SevenNet-l3i5 (machine-learned potential) predicts that TiIrO4 (P21/c) has a lowest zone-center optical phonon frequency (negative if imaginary) of 35.12 1/cm. DFT-PBE gives rhombohedral PdCoOSe (R3m, #160) a lowest zone-center optical phonon frequency (negative if imaginary) of 102.7 1/cm. DFT-PBE predicts that tetragonal Ti2PdZn (P4mm, #99) has a lowest zone-center optical phonon frequency (negative if imaginary) of 146.6 1/cm. EAM (force field) predicts that monoclinic CoCu (C2/m, #12) has a lowest zone-center optical phonon frequency (negative if imaginary) of 119.1 1/cm.